{"compound": "gaseous InClI⁻", "system": "singlet, anion of: chloroiodoindium", "method": "ωB97X-D3(BJ)", "harmonic frequency ω_1 (of 3 modes, lowest first) [cm⁻¹]": 68, "harmonic frequency ω_2 (of 3 modes, lowest first) [cm⁻¹]": 145, "harmonic frequency ω_3 (of 3 modes, lowest first) [cm⁻¹]": 248}
{"compound": "gas-phase dissociation CF3CH2CF3⁺ → CF3CH2⁺ (rearranged) + CF3", "system": "parent molecule: 1,1,1,3,3,3-hexafluoropropane", "method": "ωB97M-V//ωB97X-D3(BJ)", "remark": "not checked against measurements", "fragmentation energy at 0 K [eV]": 0.49}
{"compound": "C + Cu system (two neutral atoms in free space)", "system": "lowest-energy state found, with respect to the isolated atoms", "method": "scalar-relativistic PBE0", "remark": "not checked against measurements", "energy relative to the separated atoms at R = 0.9 Å [eV]": 33.92, "energy relative to the separated atoms at R = 1 Å [eV]": 19.73, "energy relative to the separated atoms at R = 1.1 Å [eV]": 10.92, "energy relative to the separated atoms at R = 1.2 Å [eV]": 5.370, "energy relative to the separated atoms at R = 1.3 Å [eV]": 1.905, "energy relative to the separated atoms at R = 1.4 Å [eV]": -0.194}
{"compound": "reaction tmm* + O* → CH2C(CH)CH2* + OH* on Ru(10-11)", "system": "tmm: trimethylenemethane", "method": "RPBE//rev-vdW-DF2", "remark": "not checked against measurements", "reaction energy at infinite separation of the adsorbed species [eV]": 0.55}